compound	space group	method	remark	result
monoclinic Sc$_{3}$Tl$_{2}$InSe$_{6}$	C2/m, #12	MS0	-	formation energy -1.30 eV/atom
triclinic Al$_{6}$N$_{2}$P$_{2}$SbAs	P1, #1	HSE06	doubtful: it includes the strain energy of another functional's geometry	formation energy -0.65 eV/atom
tetragonal Sc$_{6}$AlN$_{7}$	I4/mmm, #139	PET-OMAD-S (machine-learned potential)	-	volume per atom 10.8 A^3/atom
hexagonal Li$_{3}$Sb	-	r²SCAN	-	formation energy -0.74 eV/atom